| compound | symmetry | functional | remark | result |
|---|---|---|---|---|
| strontium calcium bismuth selenide (Sr2Ca2Bi2Se) | I4/mmm | r²SCAN with spin–orbit coupling | The undoped crystal's own electrons and holes change the coefficient by 10 μV/K or more up to 10¹⁸ per cm³ at 900 K, and the second set's often at heavier doping and lower temperature too. Those values hang on the gap, and on giving electrons and holes the same relaxation time. r2SCAN usually makes a gap too narrow. HSE06 gives these bands a gap of 0.48 eV | intrinsic S at 900 K -27 μV/K |
| TeSe2 | P21 | r²SCAN with spin–orbit coupling | The undoped crystal's own electrons and holes change the coefficient by 10 μV/K or more up to 10¹⁸ per cm³ at 900 K, and the second set's often at heavier doping and lower temperature too. Those values hang on the gap, and on giving electrons and holes the same relaxation time. r2SCAN usually makes a gap too narrow. HSE06 gives these bands a gap of 1.25 eV | undoped Seebeck coefficient along the second-best conducting direction at 600 K 17 μV/K |